We ran SevenNet-0 (machine-learned potential) on CdZn3Se2Te2 in R3m and found that its volume is 23 Å³ per atom.
When C6H4F8N2O6 in P-1 (at 1 GPa) is calculated with HISS, the calculated band gap is 7.3 eV.
When MgTaCo2 in Fm-3m (on the lattice of MgTaRu2) is calculated with HSEsol, the calculated band gap is 0.0 eV.
We ran HSE03 on Al3MoC4 in R-3m and found that its volume is 10 Å³ per atom.
When Mg2YSbO6 in R3 is calculated with SevenNet-l3i5 (machine-learned potential), the lowest optical phonon at the zone centre (negative if imaginary) is 164.2 cm⁻¹.
We ran PET-MAD-S 1.6 (machine-learned potential) on InTlF6 in P3 (remark: doubtful: it relaxed to a cell whose proportions differ from the given one's by over 8%) and found that its shear modulus (Hill average) is 17.86 GPa, its Young's modulus (Hill average) is 44.14 GPa, its highest zone-centre vibration of the computed cell is 588.4 cm⁻¹, its energy relative to the R-3 order is -0.823 meV/atom, its Poisson's ratio (Hill average) is 0.236 and its longitudinal speed of sound in a polycrystal is 2.932 km/s.
When sodium ferrate(V) in I4/mmm is calculated with HSE06 (remark: not the ground state), the largest spin moment on one atom is 3.160 μB.
We ran HSEsol on Sr2CaPBi in P4/mmm and found that its calculated smallest direct gap is 0.243 eV.